[PBEsol] PrPd5Cu2 (I4/mmm), (112) surface: surface formation energy = 1.6 J m-2
[evGW0 from r2SCAN] indium titanium tantalum oxide InTiTaO6 (P4_2nm, #102): evGW0 direct band gap = 4.40 eV
[r2SCAN, from the Fermi surface] calcium gallium iodide Ca2Ga2I (P6_3/mmc, #194): mean intraband plasma frequency = 2.09 eV
[r2SCAN] aluminum selenide Al2Se3 (Cc, #9): r2SCAN high-frequency relative permittivity = 5.33